Simulation summary

In_6 on single-layer MoS2, lowest form found, unreacted with the surface; HSE06+D3(BJ)//r2SCAN+rVV10 (remark: the same calculation in r2SCAN+rVV10 missed its lab check; a larger cell may hold a lower, longer shape; the program warned about an electronic state); binding energy per atom against isolated adatoms (positive if bound) 0.36 eV
Ta5 cluster adsorbed on the clean (-111) surface of monoclinic HfO2, lowest form found, unreacted with the surface; DFT-PBEsol (remark: the same calculation in r2SCAN+rVV10 missed its lab check; rests on an intact structure that is metastable against reacting with the surface); binding energy per atom against isolated adatoms (positive if bound) 2.66 eV; energy to detach one atom as an isolated adatom 3.65 eV; energy to split into adsorbed clusters of 3 and 2 atoms 3.93 eV
clean TiN(100) surface with an adsorbed Ta_3 cluster, lowest form found, unreacted with the surface; r2SCAN+rVV10 (remark: this method missed its lab check); binding energy per atom against isolated adatoms (positive if bound) 1.59 eV; energy per atom relative to the bulk metal 2.53 eV; binding energy per atom against free atoms (positive if bound) 5.77 eV
a 3-atom Rh cluster on monolayer MoSe2, lowest form found, unreacted with the surface; rev-vdW-DF2 (remark: the same calculation in r2SCAN+rVV10 missed its lab check; rests on an intact structure that is metastable against reacting with the surface); binding energy per atom against isolated adatoms (positive if bound) 0.46 eV; energy to detach one atom as an isolated adatom 0.81 eV; energy per atom relative to the bulk metal 2.65 eV; binding energy per atom against free atoms (positive if bound) 3.46 eV
adsorbed Co cluster of size n = 3 on Co(0001), lowest form found, unreacted with the surface; RPBE (remark: the same calculation in r2SCAN+rVV10 missed its lab check); binding energy per atom against isolated adatoms (positive if bound) 0.24 eV; energy to detach one atom as an isolated adatom 0.55 eV; energy per atom relative to the bulk metal 0.76 eV; binding energy per atom against free atoms (positive if bound) 3.59 eV
a 6-atom W cluster on bare α-Al2O3(0001), lowest form found, unreacted with the surface; DFT-PBEsol (remark: the same calculation in r2SCAN+rVV10 missed its lab check); binding energy per atom against isolated adatoms (positive if bound) 3.70 eV; energy to detach one atom as an isolated adatom 4.66 eV; energy per atom relative to the bulk metal 2.90 eV; binding energy per atom against free atoms (positive if bound) 6.24 eV; energy to split into adsorbed clusters of 4 and 2 atoms 5.24 eV; energy to split into adsorbed clusters of 3 and 3 atoms 4.97 eV
4-atom W cluster on the β-Si3N4(10-10) surface terminated by 4.5 NH2 and 4.5 NH per nm², lowest form found, unreacted with the surface; r2SCAN+rVV10 (remark: this method missed its lab check; may include a change of the surface itself; rests on an intact structure that is metastable against reacting with the surface); binding energy per atom against isolated adatoms (positive if bound) 3.31 eV; energy to detach one atom as an isolated adatom 4.89 eV
cluster of 4 Al atoms on adsorbate-free Ge(100) in the p(2×2) buckled-dimer reconstruction, lowest form found, unreacted with the surface; DFT-PBEsol (remark: the same calculation in r2SCAN+rVV10 missed its lab check); binding energy per atom against isolated adatoms (positive if bound) 0.52 eV; energy per atom relative to the bulk metal 0.29 eV; binding energy per atom against free atoms (positive if bound) 3.52 eV; energy to split into adsorbed clusters of 2 and 2 atoms -0.29 eV
cluster of 4 W atoms on Al(111), lowest form found, unreacted with the surface; r2SCAN+rVV10 (remark: this method missed its lab check; rests on an intact structure that is metastable against reacting with the surface); binding energy per atom against isolated adatoms (positive if bound) 1.98 eV; energy to detach one atom as an isolated adatom 2.46 eV; energy per atom relative to the bulk metal 2.72 eV; binding energy per atom against free atoms (positive if bound) 5.63 eV
a 2-atom Mg cluster on monolayer WSe2, lowest form found, unreacted with the surface; HSE06+D3(BJ)//r2SCAN+rVV10 (remark: the same calculation in r2SCAN+rVV10 missed its lab check; the program warned about an electronic state); binding energy per atom against isolated adatoms (positive if bound) 0.15 eV; energy to detach one atom as an isolated adatom 0.31 eV
Ir_5 on clean rutile TiO2(110), lowest form found, unreacted with the surface; r2SCAN+rVV10 (remark: this method missed its lab check; depends on the slab's thickness); binding energy per atom against isolated adatoms (positive if bound) 2.32 eV; energy to detach one atom as an isolated adatom 2.92 eV; energy per atom relative to the bulk metal 2.59 eV; binding energy per atom against free atoms (positive if bound) 4.99 eV; energy to split into adsorbed clusters of 3 and 2 atoms 3.62 eV
a 4-atom Ir cluster on α-cristobalite SiO2(101) with 4.9 NH2 per nm², lowest form found, unreacted with the surface; rev-vdW-DF2 (remark: the same calculation in r2SCAN+rVV10 missed its lab check; may include a change of the surface itself; rests on an intact structure that is metastable against reacting with the surface; the surface is metastable, as it has a lower form); binding energy per atom against isolated adatoms (positive if bound) 1.23 eV; energy per atom relative to the bulk metal 3.26 eV; binding energy per atom against free atoms (positive if bound) 4.45 eV; energy to split into adsorbed clusters of 2 and 2 atoms 3.38 eV